DFT results

[r2SCAN] Lu2Si2O7 in P43212, #96, (001) surface plane: IP = 6.00 eV
[r2SCAN+rVV10] Ca2SnTe3 in P-3m1, (01-14) surface: IP = 4.23 eV
[r2SCAN] MgZnO2 in P4/mmm, #123, (110) surface plane: IP = 4.61 eV
[r2SCAN+rVV10] GaB4As5 in C2, #5, (001) surface plane: IP = 4.81 eV